C substituting for Se in skippenite (Bi2Se2Te) (R-3m) (1 in 14) was studied in r²SCAN+D3(BJ) (remark: doubtful: the moment doesn't fit the electron count, so bands are partly filled on this k-mesh), where its total spin moment per cell equals 1.768 μB and its maximum atom-resolved spin moment equals 0.724 μB.
Within GGA-PBEsol, Bi_Sn in Mg₂SnSiP₄ (I-4) (1 in every 8 substituted) (remark: doubtful: the moment doesn't fit the electron count, so bands are partly filled on this k-mesh) is found to have a total spin moment per cell of 0.750 μB and a maximum atom-resolved spin moment of 0.073 μB.
Al_Ge in Ba₃NiGe₂O₈ (P-3m1) (1 in every 4 substituted) was studied in GGA-PBEsol (remark: doubtful: two programs disagree under PBEsol), where its total spin moment per cell equals 5 μB.
Ge_As (site 1 of 5) in InAl₃As₄ (P-4m2) (3.12% Ge substitution) was studied in HISS (remark: doubtful), where its total spin moment per cell equals 1 μB.
Neutral V_Si (site 1 of 2) in Sn₃Si₄Ge₇ (R3) (28-atom simulation cell) was studied in GGA-PBEsol (remark: doubtful), where its total spin moment per cell equals 0.200 μB and its maximum atom-resolved spin moment equals 0.020 μB.
A neutral Mg vacancy (site 3 of 3) in SrMg3SnN4 (Cm) (27-atom cell) was studied in mBJ, where its total spin moment per cell equals 2 μB and its maximum atom-resolved spin moment equals 0.559 μB.
Within BEEF-vdW, neutral V_Cl (15-fold site) in Ba₇F₁₂Cl₂ (P-6) (42-atom simulation cell) is found to have a total spin moment per cell of 1 μB and a maximum atom-resolved spin moment of 0.014 μB.
Within TASK, Mg substituting for V in α-V2O5 (Pmmn) (25% Mg) (remark: doubtful: the cells may differ in a second way, such as a distortion that only some of them made, so their differences needn't come from the stated change) is found to have a total spin moment per cell of 1 μB and a maximum atom-resolved spin moment of 0.467 μB.
Within r²SCAN+rVV10, neutral V_Li (8-fold site) in Li₄RuH₆ (R-3c) (44-atom simulation cell) is found to have a total spin moment per cell of 1 μB and a maximum atom-resolved spin moment of 0.264 μB.
A neutral O interstitial in Cs4FeO3 (P-1) (32-atom cell) was studied in r²SCAN, where its total spin moment per cell equals 16 μB and its maximum atom-resolved spin moment equals 3.734 μB.
Within r²SCAN, a neutral Br vacancy in CsSrBiBr6 (P312) (27-atom cell) is found to have a total spin moment per cell of 1 μB and a maximum atom-resolved spin moment of 0.430 μB.
Neutral V_Ag in AgGeAsO₅ (C2/c) (32-atom simulation cell) was studied in HSE, where its total spin moment per cell equals 1 μB.